First-principles data

- Ti$_{6}$ZnSb (Pm$\bar{3}$, No. 200): r2SCAN electrons per atom (filled shells, Sb 5p) 3.8, band centre from the Fermi level (filled shells, Sb 5p) -4.17 eV
- Sc$_{3}$Fe$_{2}$Co$_{7}$ (R$\bar{3}$m, No. 166): r2SCAN mean Bader basin volume (Sc) 10.8 Å³, mean Bader basin volume (Fe) 13.2 Å³, mean Bader basin volume (Co) 14.7 Å³
- Cs$_{3}$NdPm$_{2}$S$_{6}$ (C2/m, No. 12): r²SCAN+rVV10 hole mass (along b) 0.77 m_e, hole mass (along a) 0.78 m_e, hole mass (normal to the ab plane) 4.1 m_e
- Pb$_{2}$SnS$_{2}$Cl$_{2}$ (C2/m, No. 12): r²SCAN+SOC r2SCAN gap with the coupling 1.20 eV